At the DD-r2SCANH level, neutral interstitial Cu (Cu_{i}) in ordered Cs0.5K0.5MgSb [No. 99] (24-atom cell) shows a calculated widest band gap in the vicinity of the Fermi level of 0.904 eV, a calculated gap between the highest occupied and lowest unoccupied levels of 0.591 eV, a total magnetization of the cell of 0.996 Bohr magnetons and a maximum local spin moment of 0.130 Bohr magnetons. At the DFT-HSE06 level, the (101) surface of Pt5Zn4Ga [P4/mmm] (8.4 Å film) shows a work function Φ of 4.86 eV.